First-principles data

cubic diamond (carbon), substitutional Pd, charge state -1, 3 unpaired electrons by HSE06 hybrid DFT (remark: its small supercell probably lowers the symmetry; from a small supercell, whose images affect the defect strongly) -> on-site force constant of Pd (softest direction) 39.0 eV/Å², on-site force constant of Pd (intermediate direction) 39.3 eV/Å², on-site force constant of Pd (stiffest direction) 39.3 eV/Å²
bixbyite In2O3 (space group Ia-3), Pd on In's site, S6-symmetric In site, charge +1 by GGA-PBEsol -> on-site force constant of Pd (softest direction) 28.9 eV/Å², on-site force constant of Pd (intermediate direction) 35.4 eV/Å², on-site force constant of Pd (stiffest direction) 35.4 eV/Å²